When rhombohedral H<sub>6</sub>S<sub>2</sub>IBr (R3m) is calculated with HSE06+D3, the calculated band gap is 5.35 eV. We ran r²SCAN on orthorhombic AgCuO<sub>2</sub> (Pmmm) and found that its b-axis length is 3.345 angstrom, its c lattice constant is 5.415 angstrom, its density is 6.610 g cm⁻³ and its mean nearest-neighbor separation is 1.964 angstrom. We ran WC on Mg4HfGe3O12 (P-1) (remark: doubtful) and found that its hole effective mass (harmonic mean over directions) is 1.775 m_0. We ran HISS on rhombohedral Cd<sub>3</sub>GeI<sub>8</sub> (R-3m) (+0.5% biaxial strain in the (0001) plane) and found that its calculated minimum direct band gap is 3.501 eV. We ran r²SCAN on cubic ZrRhPdAl (F-43m) and found that its V/N is 16.1 A^3/atom. When monoclinic Li<sub>2</sub>PbGeTe<sub>2</sub>SSe (Cm) is calculated with optPBE-vdW (remark: doubtful), the effective mass of electrons is 0.66 m_0. When hexagonal Ru<sub>5</sub>Cu (P-6m2) is calculated with MACE-MPA-0 (machine-learned potential), the minimum optical phonon frequency ω<sub>min</sub> at the Γ point (imaginary modes negative) is 74.47 cm-1. We ran PBE0 on ScGaAlN3 (I4mm) and found that its calculated band gap is 2.73 eV. We ran SevenNet-0 (machine-learned potential) on orthorhombic Cs<sub>2</sub>Li<sub>4</sub>BiSb (Pmm2) and found that its polycrystalline transverse sound velocity is 1.499 km s⁻¹ and its Θ<sub>D</sub> (elastic) is 155.0 K. When trigonal Zr<sub>2</sub>HfC<sub>2</sub>N (P-3m1) is calculated with OFR2, the N(E) within ~0.2 eV of E<sub>F</sub> is 0.176 states/eV per atom. We ran AFQMC on hexagonal CsBr (P6<sub>3</sub>/mmc) and found that its cohesive energy (E<sub>coh</sub>) is 3.093 eV/atom. Experimentally, CsBr (Pm-3m) has a cohesive energy of 591 kJ/mol (heats of formation). When Ba2IrO4 (I4/mmm) (-0.5% biaxial strain in the (110) plane) is calculated with r²SCAN, the N(E) within ~0.2 eV of E<sub>F</sub> is 0.501 states/eV per atom, the elastic strain energy is 0.519 meV atom⁻¹ and the average of the two in-plane principal stresses (tension taken as positive) is -1.120 GPa.